{"formula": "the N-terminated rock-salt TaN(111) / hcp Ru(0001) junction", "case": "listed from the bottom up, matched at 3:4 surface cells, strained by up to 0.2%, each crystal's close-packed rows turned from the last one's by 30°", "xc": "r²SCAN", "remark": "an idealized interface; a layer is distorted or partly rebuilt", "interlayer spacing (between the lower TaN and the upper Ru) [Å]": 2.84, "minimum N-Ru distance between the bottom TaN layer and the top Ru layer [Å]": 3.28}